{"formula": "4H-SiC", "case": "C_i–B_Si, 4H polytype, charge -1, Cs symmetry, local vibrational mode: the 3rd highest of 3, mostly of atoms other than the defect's C and B, in a phonon gap", "xc": "DFT (r2SCAN)", "remark": "its lab check passed, but had no case like this", "harmonic wavenumber [cm-1]": 696}
{"formula": "O2* dissociation to 2 O* on Cp/Ru(0001) at 1.3 Cp/nm²", "case": "slab cell with a surface area of 1.59 nm²", "xc": "r2SCAN+rVV10//rev-vdW-DF2", "remark": "the same calculation in rev-vdW-DF2 missed its lab check on clean surfaces' barriers", "reverse activation barrier from the separately adsorbed products [eV]": 4.02}
{"formula": "freestanding (001)-oriented monoclinic HfO2 (P21/c) thin film with a thickness of 2 cation layers", "case": "2 H2O(ads) per side per cell, cell area 26 Å²", "xc": "r2SCAN+rVV10", "remark": "not checked against measurements", "effective coordination number in cation layer 1 (counted from the surface, mean of both faces)": 6.6}
{"formula": "tetragonal P42/nmc phase of Hf0.5Zr0.5O2 with Gd (6.25% of cation sites) and Ge (3.12% of cation sites), charge-balanced by vacancies on 1.56% of the O sublattice", "case": "zero pressure, one Zr15Hf14Gd2GeO63 SQS", "xc": "DFT (r2SCAN)", "remark": "not checked against measurements", "shortest edge of the pseudocubic cell [Å]": 5.100, "middle edge of the pseudocubic cell [Å]": 5.101, "longest edge of the pseudocubic cell [Å]": 5.192}
{"formula": "an O vacancy near the interface of amorphous HfO2 on amorphous InGa3Zn2O8", "case": "1.4 Å into the amorphous InGa3Zn2O8 from interface 1", "xc": "hybrid DFT (HSE06)", "remark": "one site in one model; one charge is only metastable; includes a wider rearrangement of the stack; a lower structure may be missing; this method missed its lab check", "transition level above valence band of amorphous InGa3Zn2O8 (+2/+1) [eV]": 4.22}
{"formula": "GaMe3 adsorbed on a free monolayer of MoS2, with one top S in 16 missing", "case": "0.72 intact molecules per nm²", "xc": "RPBE-D3//r2SCAN+rVV10", "remark": "not checked against measurements", "adsorption energy (negative if bound) [eV]": -0.62}
{"formula": "ZnInGaO4", "sg": "R3m, #160", "case": "Nb_In center, ordered cell, q = +2, no phonon-electron scattering, isotropic average", "xc": "HSE06 (partly with r2SCAN force constants) + T-matrix and Boltzmann transport", "remark": "the same calculation in r2SCAN missed its lab check on dopants that give free carriers; the defect's scattering is probably a little low; the change in the bonds probably reaches beyond the atoms calculated; the real, disordered material conducts heat much less well", "threshold defect concentration (lowering the lattice thermal conductivity at 300 K by 10%) [cm⁻³]": 3.3e+19, "threshold defect concentration (lowering the lattice thermal conductivity at 300 K by 50%) [cm⁻³]": 9e+20}
{"formula": "SiH2 adsorbed on bare C54-TiSi2(001)", "case": "coverage 0.64 per nm², intact", "xc": "optB88-vdW", "remark": "not checked against measurements; the thin slab distorts; the surface is metastable, as it has a lower form", "adsorption energy (negative if bound) [eV]": -3.42}
{"formula": "gas-phase reaction GaEt3 + H2O → GaEt2(OH) + C2H6", "xc": "transition-state theory on CCSD(T)//PBE0-D3(BJ)", "remark": "not checked against measurements; the barrier from the reactants' complex may be much higher", "log10 of the rate per molecule in s⁻¹ under 100 Pa of the co-reactant (200 °C)": -3.1, "log10 of the rate per molecule in s⁻¹ under 100 Pa of the co-reactant (300 °C)": -2.1, "log10 of the rate per molecule in s⁻¹ under 100 Pa of the co-reactant (400 °C)": -1.4}
{"formula": "reaction Mo((CH3)3CN)2(CH3)Cl* + H* → Mo((CH3)3CN)2Cl* + CH4* on Mo(110)", "xc": "harmonic transition-state theory on r2SCAN+rVV10//rev-vdW-DF2", "remark": "the same calculation in rev-vdW-DF2 missed its lab check on barriers; further bonds break past the saddle", "log10 of the backward rate constant in s⁻¹ (300 °C, per site at unit coverages)": 5.1}
{"formula": "Ag", "sg": "Fm-3m, #225", "case": "substitutional P on the Ag site at the (111) intrinsic stacking fault", "xc": "r2SCAN (VASP)", "remark": "not checked against measurements", "segregation energy (on the site nearest the fault plane, negative if bound) [eV]": -0.044}
{"formula": "Ge", "sg": "Fd-3m", "case": "P on Ge's site at the extrinsic stacking fault on (111), charge +1, relative to its site in the bulk", "xc": "HSE06 on r2SCAN geometries (VASP)", "remark": "not checked against measurements", "site energy (1.2 Å from the fault's middle, in cubic stacking) [eV]": -0.017, "site energy (2.0 Å from the fault's middle, in hexagonal stacking) [eV]": -0.017}
{"formula": "β-Si3N4(0001) slab capped with 6.0 OH/nm² and 6.0 NH/nm²", "case": "etch step (*N)2(*NH)Si(OH) + H2O(g) → (*N)2Si(OH)2···*NH2 (H2O adding across the Si-N back bond (to *NH), with a neighbouring group of the surface as the proton's relay), A_cell = 1.50 nm²", "xc": "HSE06-D3(BJ)//r2SCAN+rVV10", "remark": "one edge is a state of the slab's back; the surface is metastable, as it has a lower form", "computed gap of the thin slab with its surface states (before the step) [eV]": 5.02, "highest occupied level of the slab (before the step, relative to vacuum) [eV]": -7.26, "lowest unoccupied level of the slab (before the step, relative to vacuum) [eV]": -2.24, "computed gap of the thin slab with its surface states (at the transition state) [eV]": 4.99, "computed gap of the thin slab with its surface states (with the products adsorbed) [eV]": 5.02}
{"formula": "V_O in a-Ga-Zn-O (Ga:Zn = 1:1)", "case": "Δμ = 0 relative to ½O2, E_F = CBM, sample 5 with 162 atoms", "xc": "DD-PBE0", "remark": "a learned potential made the glass; not checked against measurements; corrected for the glass's own relaxation", "formation energy at the most stable site (charge +2) [eV]": 4.49, "formation energy at the most stable site (charge 0) [eV]": 3.05}
{"formula": "vapor-phase ligand metathesis of AlH(CH3)2 with SiH2I2 giving AlH(CH3)I and SiH2ICH3", "xc": "ωB97X-D3(BJ)", "Al-C distance (reacting bond in the first reactant) [Å]": 1.95, "Al-C Mayer bond order (reacting bond in the first reactant)": 1.06, "Hirshfeld charge on the Al in the first reactant [e]": 0.55, "Si-I distance (reacting bond in the second reactant) [Å]": 2.41, "Si-I Mayer bond order (reacting bond in the second reactant)": 1.18, "Hirshfeld charge on the Si in the second reactant [e]": 0.24}
{"formula": "NMe3 adsorbed on α-quartz SiO2(0001) with 9.7 geminal silanols per nm²", "case": "0.70 intact molecules per nm²", "xc": "r2SCAN+rVV10", "remark": "this method missed its lab check", "adsorption energy (negative if bound) [eV]": -0.77}
{"formula": "dissociative electron capture by gaseous MoCl4(NH2) to give MoCl3(NH2)⁻ and atomic chlorine", "xc": "r2SCAN-D4//ωB97X-D3(BJ)", "remark": "not checked against measurements", "thermochemical threshold energy at 0 K [eV]": 0.56}
{"formula": "gaseous MnBr(CO)4⁺", "case": "sextet, cation of: bromotetracarbonylmanganese", "xc": "ωB97X-D3(BJ)", "zero-point energy [eV]": 0.770}
{"formula": "SiH3(NiPr2) on the Si(100)-(2×1):F surface, one F on every dimer atom", "case": "coverage 0.85 per nm², reacted: split into SiC6H16NF (with F from the surface, unbound) and H (on Si), 1 Si-H bond opened", "xc": "RPBE-D3//r2SCAN+rVV10", "remark": "not checked against measurements; other products may be lower", "reactive adsorption energy from the gas (negative if exothermic) [eV]": -1.07}
{"formula": "Pca2₁ Hf0.5Zr0.5O2 with Y on 12.5% and W on 6.25% of the cation sites", "case": "zero pressure, one Hf13Zr13Y4W2O64 SQS", "xc": "r2SCAN+rVV10", "mean static permittivity (at fixed strain)": 24.4, "static permittivity along the long axis a (at fixed strain)": 20.4, "static permittivity along b (at fixed strain)": 27.0, "static permittivity along the polar axis c (at fixed strain)": 25.8}
{"formula": "amorphous SiOCN (hydrogen content 11 at.%, cell composition Si40O40N18C10H14)", "case": "one NH3 molecule, bottleneck of a single cell, ring of 10 Si + 4 C + 6 O, center 1.13 Å from nearest unperturbed host atom, min. contact H–H 1.95 Å", "xc": "r2SCAN on r2SCAN+rVV10 geometries", "remark": "not checked against measurements; the glass is a bond-switching model", "barrier to permeation (highest point of the easiest path through the glass, relative to the free gas) [eV]": 0.78, "barrier to diffusion (highest point of the easiest path through the glass, relative to the lowest site) [eV]": 1.21}
{"formula": "GaN", "case": "Ni_Ga center, Δμ_i = 0 for all elements, relative to the elemental phases", "xc": "hybrid DFT (HSE06)", "remark": "a hybrid suits this metal reservoir poorly; not checked against measurements", "formation energy with Fermi level in mid gap [eV]": 2.55, "most stable charge with Fermi level in mid gap [e]": 0.00, "formation energy with Fermi level at valence band top (charge 0) [eV]": 2.55, "formation energy with Fermi level at valence band top (charge -1) [eV]": 4.26}
{"formula": "gas-phase elimination of atomic hydrogen from SiH2(NSi2H6)⁺ yielding SiH(NSi2H6)⁺", "xc": "ωB97M-V//ωB97X-D3(BJ)", "remark": "not checked against measurements", "dissociation energy at 0 K [eV]": 3.86}
{"formula": "GaSb", "sg": "F-43m, #216", "case": "Y solute atom at an Ga lattice site, coherent TB on (111),, rotational twin, charge state 0", "xc": "DFT (r2SCAN)", "Bader charge of Y (on the site nearest the fault plane) [e]": 1.71, "distance from Y to its nearest atom (on the site nearest the fault plane) [Å]": 2.925, "Bader charge of Y (far from the fault) [e]": 1.71, "distance from Y to its nearest atom (far from the fault) [Å]": 2.929, "relaxation volume (far from the fault) [Å³]": 26.3}